DFT results

orthorhombic MgB4 (magnesium tetraboride) in Pnma, Sb_Mg center, doped with 12.5% antimony / BEEF-vdW / calculated HOMO-LUMO gap 0.000 eV
Ni2SiO4 in Fd-3m, Hf substituting for Ni, 1 in 8 / HSE / calculated HOMO-LUMO gap 0.000 eV / total magnetization of the cell 12 Bohr magnetons / largest local spin magnetic moment μ_spin 1.729 Bohr magnetons
orthorhombic magnesium germanium nitride in Pna2_1, Pd_Ge center, 1 out of 8 / HSE / calculated HOMO-LUMO gap 1.465 eV / total magnetization of the cell 2 Bohr magnetons / largest local spin magnetic moment μ_spin 0.790 Bohr magnetons
trigonal Ge5Si in P31m, As_Si center, doped with 25% arsenic / DFT-LDA / calculated HOMO-LUMO gap 0.000 eV